InPt2 (space group I4_1/amd)
functional: r²SCAN, with independent particles
film k at 365 nm: 2.45
film n at 365 nm: 2.09

Ni6SbTe2 (space group I-4m2)
functional: r²SCAN+rVV10, with independent particles
film k at 365 nm: 1.78
film n at 365 nm: 1.99

Rb3Se5 (space group P1)
functional: r²SCAN with the gap of HSE06, with independent particles
film k at 365 nm: 0.72
film n at 365 nm: 2.12

Ni2Ga (space group P63/mmc)
functional: r²SCAN, with independent particles
film k at 365 nm: 1.83
film n at 365 nm: 2.32

Ca2Pt6Si (space group C2/m)
functional: r²SCAN, with independent particles
film k at 365 nm: 2.68
film n at 365 nm: 2.05

Mo4Sc3 (space group R-3m)
functional: r²SCAN, with independent particles
film k at 365 nm: 3.26
film n at 365 nm: 2.94

TaNiSr2O6 (space group I4/m)
functional: r²SCAN, with independent particles
film k at 365 nm: 0.50
film n at 365 nm: 2.22

defect chalcopyrite Ga2ZnSe4
functional: r²SCAN with the gap of HSE06, with independent particles
film k at 365 nm: 0.33
film n at 365 nm: 3.31

WMn3O6 (space group R-3)
functional: r²SCAN+U with the gap of HSE06, with independent particles
film k at 365 nm: 0.72
film n at 365 nm: 2.67

Nb5Cu4Si4 (space group I4/m)
functional: r²SCAN, with independent particles
film k at 365 nm: 2.57
film n at 365 nm: 2.91

VSnO4 (space group P-42_1m)
functional: r²SCAN+U with the gap of HSE06, with independent particles
film k at 365 nm: 0.16
film n at 365 nm: 2.59

Ba2Mn2As2O (space group P63/mmc)
functional: r²SCAN+rVV10 with the gap of HSE06, with independent particles
film k at 365 nm: 1.67
film n at 365 nm: 2.99

IrRu2CaB2 (space group Cmmm)
functional: r²SCAN, with independent particles
film k at 365 nm: 2.16
film n at 365 nm: 2.83

Magnéli phase V6O11
functional: r²SCAN, with independent particles
film k at 365 nm: 0.60
film n at 365 nm: 2.65

PbMgPr (space group I4/mmm)
functional: r²SCAN, with independent particles
film k at 365 nm: 2.87
film n at 365 nm: 3.07

SrCaCu(PO4)2 (space group P-1)
functional: r²SCAN+U with the gap of HSE06, with independent particles
film k at 365 nm: 0.00
film n at 365 nm: 1.75

Co3Zn2O8 (space group P6_3mc)
functional: r²SCAN with the gap of HSE06, with independent particles
film k at 365 nm: 0.91
film n at 365 nm: 2.81

Ir2Sr3O7 (space group P2/c)
functional: r²SCAN with the gap of HSE06, with independent particles
film k at 365 nm: 1.18
film n at 365 nm: 2.42

Sc3Cu4Si4 (space group Immm)
functional: r²SCAN, with independent particles
film k at 365 nm: 2.69
film n at 365 nm: 2.59

Mg3ZnTe4 (space group P-43m)
functional: r²SCAN+rVV10 with the gap of HSE06, with independent particles
film k at 365 nm: 0.18
film n at 365 nm: 2.97

MnNa2O3 (space group C2/m)
functional: r²SCAN+U with the gap of HSE06, with independent particles
film k at 365 nm: 0.00
film n at 365 nm: 2.54

Ca (space group Im-3m)
functional: r²SCAN, with independent particles
film k at 365 nm: 0.88
film n at 365 nm: 0.67

Sc2SbTe (space group P63/mmc)
functional: r²SCAN+rVV10, with independent particles
film k at 365 nm: 1.78
film n at 365 nm: 2.85

ZrSb (space group Cmcm)
functional: r²SCAN, with independent particles
film k at 365 nm: 2.25
film n at 365 nm: 3.10

Nb8SrO14 (space group Pbam)
functional: r²SCAN with the gap of HSE06, with independent particles
film k at 365 nm: 1.22
film n at 365 nm: 2.88

Bi3Pd12Y (space group P4/mmm)
functional: r²SCAN, with independent particles
film k at 365 nm: 2.77
film n at 365 nm: 1.94

Gd2SrSe4 (space group I-42d)
functional: r²SCAN with the gap of HSE06, with independent particles
film k at 365 nm: 0.47
film n at 365 nm: 3.46

Sc3NiAl3Ge2 (space group P-62m)
functional: r²SCAN, with independent particles
film k at 365 nm: 2.75
film n at 365 nm: 3.12

InY4Li2Ge4 (space group C2/m)
functional: r²SCAN, with independent particles
film k at 365 nm: 2.56
film n at 365 nm: 2.65

Ir4Ru (space group I4/m)
functional: r²SCAN, with independent particles
film k at 365 nm: 4.21
film n at 365 nm: 1.96

CrPrSe3 (space group Pnma)
functional: r²SCAN with the gap of HSE06, with independent particles
film k at 365 nm: 1.40
film n at 365 nm: 3.35

Sc5SiSe5 (space group C2/m)
functional: r²SCAN, with independent particles
film k at 365 nm: 1.74
film n at 365 nm: 2.71